r2SCAN gives Ga3As2Sb (space group I-4m2) a computed band gap of 0.46 eV.
LDA gives BaCaSn2O6 (space group P4/mmm) a volume per atom of 13.2 Å³/atom.
PBEsol gives Na2Mn3P2Cl2 (space group C2/c) an avg. 1NN shell distance (Mn site) of 2.447 angstrom.
r2SCAN predicts that WMoO6 (space group Imma) (+0.5% biaxial strain in the (100) plane) has a distance from molybdenum to the furthest atom in its first coordination sphere of 1.906 angstrom and a (100) out-of-plane strain of -0.065 %.
LAK predicts that MnCoSn2 (space group Fm-3m) (-2.4% biaxial strain in the (111) plane) (remark: not the ground state) has an electronic DOS in a window of about ±0.2 eV centered on the Fermi energy of 0.773 states/eV per atom, a mean magnitude of the group velocity on the Fermi surface of 2.919 10⁵ m/s, a spin polarisation of the electronic states near the Fermi level of -69.54 % and a largest local magnetic moment (spin contribution) of 3.181 μ_B.
PET-OMat-S (machine-learned potential) gives Pt2CoIrSi8 (space group R3m) a bulk modulus B of 153 GPa.
PET-OMat-S (machine-learned potential) predicts that MnFePtNi (space group Pmmm) has a Voigt–Reuss–Hill shear modulus of 71.04 GPa, a VRH-averaged elastic modulus E of 175.4 GPa, a νH of 0.234, a longitudinal sound speed in the polycrystalline material of 4.183 km/s, a vt (polycrystal) of 2.464 km/s and a ΘD (elastic) of 346.3 K.
PBEsol predicts that AuSbS2 (space group R3m) has a lowest optical phonon frequency at Γ (imaginary shown as negative) of -30.04 cm^-1.